Calculated properties

Within PBE+D2, B1 LiCl (+0.8% isotropic strain within the (110) plane) is found to have a hole mass (harmonic mean over directions) of 1.143 m_e.
Within r2SCAN, ScCu2AlO4 [P-3m1] (remark: doubtful) is found to have a hole mass (harmonic mean over directions) of 1.378 m_e.
SnMg2SiN4 [I-4] was studied in LDA, where its hole mass (harmonic mean over directions) equals 1.042 m_e.
Within LDA, BaPbZr2O6 (barium lead zirconium oxide) [Pmm2] (-1.5% isotropic strain within the (001) plane) (remark: doubtful) is found to have a hole mass (harmonic mean over directions) of 1.917 m_e.
Mg6ZnO7 (magnesium zinc oxide) [C2/m] (+0.5% isotropic strain within the (100) plane) was studied in PBEsol, where its hole mass (harmonic mean over directions) equals 1.337 m_e, its energy relative to the unstrained cell equals 0.457 meV/atom and its mean in-plane stress, positive in tension equals 1.861 GPa.
Within PBEsol, NaSb (sodium antimonide) [P21/c] (-0.8% isotropic strain within the (100) plane) is found to have a hole mass (harmonic mean over directions) of 0.782 m_e, an energy relative to the unstrained cell of 0.577 meV/atom and a mean in-plane stress, positive in tension of -0.387 GPa.
Within r2SCAN+rVV10, Zr5SiN8 [F-43m] is found to have a hole mass (harmonic mean over directions) of 0.743 m_e.
Mg6S5Te [P3m1] was studied in revPBE, where its hole mass (harmonic mean over directions) equals 0.489 m_e.
Within PBE, HfZr3O8 (hafnium zirconium oxide) [Amm2] (-0.75% isotropic strain within the (001) plane) is found to have a hole mass (harmonic mean over directions) of 1.276 m_e, an energy relative to the unstrained cell of 2.396 meV/atom and a mean in-plane stress, positive in tension of -4.118 GPa.
Y2ScAlO6 [P4/mmm] was studied in PBE (remark: doubtful), where its hole mass (harmonic mean over directions) equals 0.719 m_e.
SrMgGe [F-43m] was studied in PBEsol, where its hole mass (harmonic mean over directions) equals 1.824 m_e, its shear modulus (Hill average) equals 19.84 GPa, its Young's modulus (Hill average) equals 50.82 GPa, its elastic constant C11 equals 85.97 GPa and its elastic constant C12 equals 14.92 GPa.
3R-MoSSe [R3m] was studied in PBE, where its hole mass (harmonic mean over directions) equals 0.779 m_e.
Ge3Hf3N8 [Pm] was studied in PBEsol (remark: doubtful), where its hole mass (harmonic mean over directions) equals 1.357 m_e.
LuGa2AlO6 (lutetium gallium aluminum oxide) [Cm] was studied in LDA (remark: doubtful), where its hole mass (harmonic mean over directions) equals 1.010 m_e.
K2LiVS4 [Fddd] (+2% biaxial strain in the (001) plane, other dimensions held) was studied in PBEsol+U, where its hole mass (harmonic mean over directions) equals 1.818 m_e.
Within PBE, Li2AgAlN2 [Pmn21] (at 12 GPa) (remark: doubtful: the gap is so narrow that the bands may be inverted) is found to have a hole mass (harmonic mean over directions) of 1.510 m_e.